formula & space group & case & theory & remark & energy of substitution [eV] \\
\hline
monoclinic Cd$_2$ZnSeTe$_2$ & #8 & point defect As$_{Se}$, 1 in 6 & HSE06 & doubtful: it includes the strain energy of another functional's geometry & 2.2 \\
monoclinic Ca$_2$AuGe$_2$ & #12 & point defect Ti$_{Ca}$ (11-fold site), 1 in 12 & WC & doubtful: it includes the strain energy of another functional's geometry & 1.8 \\
monoclinic HfMoSb$_4$ & #8 & point defect Bi$_{Sb}$ (next to 3 Hf and 2 Mo), 1 in 32 & r2SCAN+SOC & doubtful: it includes the strain energy of another functional's geometry & 0.6 \\
monoclinic Ga$_4$TeS$_3$ & #8 & point defect I$_{S}$ (site 1 of 3), 1 in 12 & r2SCAN+D3(BJ) & - & 2.1 \\
Ba3Sr4O7 & Immm & Se substituting for O (site 4 of 4), 1 in 14 & r2SCAN+D3(BJ) & - & 2.5 \\
rhombohedral Ga$_3$PSb$_2$ & #146 & point defect In$_{Ga}$ (site 3 of 4), 1 in 24 & SevenNet-0+D3(BJ) (machine-learned potential) & - & 0.4 \\
orthorhombic Pd$_3$S & #63 & point defect Bi$_{Pd}$ (9-fold site), 1 in 24 & HSE06 & - & 0.9 \\
tetragonal B$_5$N$_4$P & #82 & point defect S$_{N}$, 1 in 16 & r2SCAN & - & 5.1 \\
monoclinic Sr$_{10}$Si$_{10}$O & #12 & point defect Ca$_{Sr}$ (14-fold site), 1 in 20 & r2SCAN+D3(BJ)+SOC & doubtful: it includes the strain energy of another functional's geometry & -0.5 \\
skutterudite IrAs$_3$ & - & point defect Sb$_{As}$, 1 in 24 & r2SCAN & - & 0.5 \\
monoclinic HfSe$_3$ & #11 & point defect Nb$_{Se}$ (site 1 of 3), 1 in 24 & r2SCAN+D3(BJ) & doubtful & -0.1 \\
monoclinic AsP & #11 & point defect Ge$_{As}$, 1 in 16 & MACE-MPA-0 (machine-learned potential) & doubtful: it includes the strain energy of another functional's geometry & 0.3 \\